Calculated properties

Ti₅Au (Cmmm) | r2SCAN | total magnetic moment per atom: 0.00 Bohr magnetons per atom